DFT (PBEsol) run on Au4PbSiP4 [No. 38] finished: mean bond length at the Si site for 9-fold coordination = 3.010 Å